1. Y4ZnGa3 (space group Imm2, orthorhombic): DFT (r2SCAN) shear modulus 43.1 GPa, Young's modulus 107 GPa, Poisson ratio 0.24, density 5.49 g/cm³, hydrostatic bulk modulus 69.4 GPa, universal anisotropy index 0.80
2. Ni3Zn2Al (space group P4/mmm, tetragonal): DFT (r2SCAN) shear modulus 49.9 GPa, Young's modulus 136 GPa, Poisson ratio 0.37, density 7.94 g/cm³, hydrostatic bulk modulus 171 GPa, universal anisotropy index 16